Computed values

r2SCAN+D3(BJ)-ATM run on Sr₂TaO₄ (space group I4/mmm), (100) surface plane, 4.0 Å film finished: calculated band gap E_g = 0.00 eV
r²SCAN run on Ag₃Al (space group C2/m), (100) surface plane, 10.0 Å film finished: calculated band gap E_g = 0.00 eV
HSE run on TiPdNiAl (space group F4̄3m) finished: calculated band gap E_g = 0.00 eV
HSE run on LuZn2 (space group Imma), (110) surface, 3.7 Å film finished: calculated band gap E_g = 0.00 eV